DFT results

Crystal, Space group, Method, Result
Ni2BiS, I-42d, r2SCAN meta-GGA, calculated E_gap 0.0 eV
MnIrPdAl, I-4m2, r2SCAN meta-GGA, nearest-neighbour Ir–Al distance 2.64 Å; nearest-neighbour Mn–Ir distance 2.64 Å; nearest-neighbour Mn–Pd distance 2.64 Å
CdMnCr4Se8, F-43m, r2SCAN shifted to the HSE06 gap, static refractive index n(0) 2.97; electronic part of the relative permittivity (εel) 8.81; index of refraction at 589 nm 3.78; threshold energy for direct absorption of 1 per micrometer 2.00 eV; calculated absorption onset relative to the band gap 0.84 eV; threshold energy for direct absorption of 10 per micrometer 2.19 eV
Ag5Au4Zn, P-1, r2SCAN meta-GGA, mean atomic volume 17 Å³ per atom
K3YV2O8, P-3m1, GW (G₀W₀@r2SCAN), calculated E_gap 6.0 eV
C₁₈H₁₆N₆, P2₁/c, HSE06 hybrid DFT, "calculated smallest direct band-gap energy Eg,dir 4.15 eV; calculated band gap with SOC 4.05 eV"
YAl₂, P6₃/mmc, r2SCAN meta-GGA, mean imaginary part of the interband dielectric function from 800 to 2500 nm 36
ZrTi₂B₆, P6/mmm, r2SCAN meta-GGA, E_form -1.1 eV atom⁻¹